Within r2SCAN, beta-nickel(II) sulfide(02-21) (slab: large) is found to have an E_ads(H) from r2SCAN of -0.07 eV, an E_ads(S) from r2SCAN of -0.21 eV and an E_ads(H) − E_ads(S) (r2SCAN) of 0.14 eV.

Within r2SCAN, Co2NiSi6 in Immm (slab: large) is found to have an E_ads(H) from r2SCAN of -0.44 eV.

Within r2SCAN, SrThNi4Ge2As2(001) in P4/mmm (slab: large) is found to have an E_ads(H) from r2SCAN of 0.22 eV, a ΔE_CO* (r2SCAN) of -0.74 eV and a r²SCAN adsorption energy difference ΔE_H − ΔE_CO of 0.96 eV.

TiTaSi4(311) in F222 (slab: large) was studied in r2SCAN, where its E_ads(H) from r2SCAN equals -0.35 eV.

Within r2SCAN, Fe3Co(102) in P4/mmm is found to have an E_ads(H) from r2SCAN of -0.74 eV, an E_ads(N) from r2SCAN of -0.96 eV and an E_ads(H) − E_ads(N) (r2SCAN) of 0.22 eV.

Within r2SCAN, Nd6ThSe8(100) in Fm-3m (slab: large) is found to have an E_ads(H) from r2SCAN of -0.37 eV.

CaNi5(10-10) in P6/mmm (slab: large) was studied in r2SCAN, where its E_ads(H) from r2SCAN equals -0.89 eV, its E_ads(S) from r2SCAN equals -3.18 eV and its E_ads(H) − E_ads(S) (r2SCAN) equals 2.29 eV.

Within r2SCAN, the (011) surface of Yb2NiCdSn2 in Pmc21 is found to have an E_ads(H) from r2SCAN of -0.64 eV, a ΔE_NH2* (r2SCAN) of -1.31 eV and a r²SCAN adsorption energy difference ΔE_H − ΔE_NH2 of 0.68 eV.

Within r2SCAN, Cu3Ga in P6_3/mmc (slab: large) is found to have an E_ads(H) from r2SCAN of -0.27 eV, an E_ads(S) from r2SCAN of -1.02 eV and an E_ads(H) − E_ads(S) (r2SCAN) of 0.75 eV.

Ag13Cu10Te3I21(010) in Pmm2 (slab: large) was studied in r2SCAN, where its E_ads(H) from r2SCAN equals 0.06 eV, its ΔE_CO* (r2SCAN) equals -0.80 eV and its r²SCAN adsorption energy difference ΔE_H − ΔE_CO equals 0.86 eV.

Within r2SCAN, HfNb3In10 in Amm2 (slab: large) (remark: −1.11 eV on another face) is found to have an E_ads(H) from r2SCAN of -0.46 eV.

Pt6TiV3Te3Se9S8(0001) in P3 (slab: large) was studied in r2SCAN, where its E_ads(H) from r2SCAN equals -0.32 eV, its ΔE_OOH* (r2SCAN) equals 4.32 eV and its r²SCAN adsorption energy difference ΔE_H − ΔE_OOH equals -4.64 eV.

Mn5Si(11-2) in C2/m was studied in r2SCAN, where its E_ads(H) from r2SCAN equals -0.68 eV, its E_ads(S) from r2SCAN equals -2.48 eV and its E_ads(H) − E_ads(S) (r2SCAN) equals 1.80 eV.

Within r2SCAN, Ti2NbIn2N2(0001) in R3m (slab: large) is found to have an E_ads(H) from r2SCAN of 0.01 eV.

NiIr2ZnGaGe2(001) in P4/nmm (slab: large) was studied in r2SCAN, where its E_ads(H) from r2SCAN equals -0.51 eV, its ΔE_CO* (r2SCAN) equals -0.50 eV and its r²SCAN adsorption energy difference ΔE_H − ΔE_CO equals -0.02 eV.

The (115) surface of Pt7Cu2Zn11 in P4/mmm (slab: large) was studied in r2SCAN, where its E_ads(H) from r2SCAN equals -0.47 eV, its ΔE_CH3* (r2SCAN) equals 0.62 eV and its r²SCAN adsorption energy difference ΔE_H − ΔE_CH3 equals -1.08 eV.